First-principles data

AgAuLiO4P (I-4) by r2SCAN+D4 (remark: doubtful: the cell and its end members may not have kept one structure) => formation energy referenced to the I-4 phases of Ag2LiPO4 and Au2LiPO4 2.164 meV atom⁻¹